Simulation summary

When Pd8Te (I4/mmm) (+2% uniaxial strain along [001], other dimensions held) is calculated with DFT-HSE06, the density of states within about 0.2 eV of the Fermi level is 0.578 states/eV per atom, the energy relative to the unstrained cell is 3.631 meV/atom and the uniaxial stress, positive in tension is 3.688 GPa.
When CaVZnF6 (P312) is calculated with DFT-r2SCAN, the net magnetic moment is 0.33 μB per atom.
We ran SCAN on BaLaAu2As2 (P-3m1) (on the lattice of BaLaNi2As2) and found that its density of states within about 0.2 eV of the Fermi level is 0.297 states/eV per atom.
We ran r2SCAN+rVV10 on V4C3 (R-3m) (remark: doubtful: it includes the strain energy of another functional's geometry) and found that its formation energy is -0.64 eV per atom.
We ran r2SCAN+SOC on B19 MoIr (Pmma) (-3% uniaxial strain along [001]) and found that its density of states within about 0.2 eV of the Fermi level is 0.632 states/eV per atom, its mean Fermi velocity is 5.763 10⁵ m/s and its uniaxial stress, positive in tension is -15.98 GPa.
When CaZrIr2 (P4/mmm) (-4.5% biaxial strain in the (001) plane) is calculated with optB86b-vdW, the energy relative to the unstrained cell is 58.51 meV/atom and the mean in-plane stress, positive in tension is -10.90 GPa.
When ordered Ni4Sn0.5Ge0.5 (C2/m) is calculated with DFT-PBEsol (remark: doubtful), the density of states within about 0.2 eV of the Fermi level is 1.110 states/eV per atom.
When YZrSn (P4/nmm) (on the lattice of YZrBi) is calculated with DFT-HSE06, the calculated band gap is 0.00 eV.
When BiYO4 (I41/amd) is calculated with r2SCAN+D3(BJ)-ATM (remark: doubtful), the hole mass (harmonic mean over directions) is 1.196 m_e.
We ran DFT-HSE06 on BiIrLiAsO6 (R3) and found that its mean electron effective mass is 0.93 electron masses.
When Ca4Mn4Sn3Ge (I4mm) is calculated with DFT-r2SCAN (remark: not the ground state), the net magnetic moment is 1.46 μB per atom.
When ordered Hf0.5Zr0.5O2 (P2/c) is calculated with HSEsol, the calculated band gap is 5.69 eV.
When InNaTe2 (R-3m) is calculated with DFT-PBEsol, the elastic constant C44 is 17.56 GPa, the Poisson's ratio (Hill average) is 0.267, the longitudinal speed of sound in a polycrystal is 3.176 km/s, the transverse speed of sound in a polycrystal is 1.791 km/s and the elastic Debye temperature is 191.6 K.
We ran DFT-HSE06 on ordered Mg0.4Hg0.6S (R-3m) and found that its density of states within about 0.2 eV of the Fermi level is 0.089 states/eV per atom.
We ran DFT-PBEsol on LaNiCuSi2 (I-4m2) (on the lattice of ZrNiCuSi2) and found that its resistivity times mean free path, ρλ (along c) is 10.30 10⁻¹⁶ Ω m².
When NbTa2B4 (Immm) is calculated with DFT (LDA), the volume is 10.1 Å³ per atom.
We ran PET-MAD-S 1.6 (machine-learned potential) on AgSrSi3 (I4mm) (+1.2% biaxial strain in the (110) plane) and found that its lowest optical phonon at the zone centre (negative if imaginary) is 89.56 cm⁻¹.
When CoSnSi (F-43m) is calculated with DFT-PBEsol (remark: doubtful: two programs disagree under PBEsol), the resistivity at 300 K is 17.7 μΩ cm.
We ran DFT (LDA) on ordered AlAs0.5Sb0.5 (P3m1) (-1.2% biaxial strain in the (10-10) plane) and found that its volume is 24.9 Å³ per atom.
We ran DFT-HSE06 on ZnRh3 (Pmmm) and found that its formation energy is -0.18 eV per atom.
We ran PET-OMat-S (machine-learned potential) on Na2KP (Immm) and found that its volume is 24.0 Å³ per atom.
When alpha-PtTi (+1% biaxial strain in the (001) plane) is calculated with DFT-PBEsol, the lowest optical phonon at the zone centre (negative if imaginary) is 70.94 cm⁻¹.
We ran AM05 on NiCoRh8 (P2/m) (remark: doubtful: it includes the strain energy of another functional's geometry) and found that its energy of mixing from Rh4Co and Rh4Ni in the R-3m structure is -0.029 meV/atom.
When MgGa2SiN4 (I-42m) is calculated with DFT (LDA), the volume is 10.9 Å³ per atom.
When Sn3TiTe8 (P2/m) is calculated with HSE12, the calculated band gap is 0.00 eV.
When Ti3CN2 (I4/mmm) is calculated with DFT-PBEsol, the formation energy is -1.64 eV per atom.
We ran SCAN+rVV10 on In2GeCl2Br2 (Immm) and found that its hole mass (harmonic mean over directions) is 0.719 m_e.
We ran PET-OMat-S (machine-learned potential) on Cu3Ti5 (P-4m2) and found that its lowest optical phonon at the zone centre (negative if imaginary) is 119.2 cm⁻¹.
When SrBiBS4 (C2/m) (-2.4% biaxial strain in the (100) plane) is calculated with DFT-PBEsol, the static dielectric constant is 32.5.
We ran rVV10 on ScI3 (R-3) (+1.5% biaxial strain in the (0001) plane) and found that its energy relative to the unstrained cell is 2.181 meV/atom and its mean in-plane stress, positive in tension is 0.595 GPa.
When ordered Sn0.5Ge0.5S2 (I-4) is calculated with DFT-HSE06 (remark: doubtful: it includes the strain energy of another functional's geometry), the energy of mixing from GeS2 and SnS2 in the I-42d structure is -4.647 meV/atom.
When Cu3Cr (Pm-3m) is calculated with DFT-PBEsol (remark: not the ground state; without LO-TO splitting), the highest zone-center phonon frequency is 264 cm⁻¹.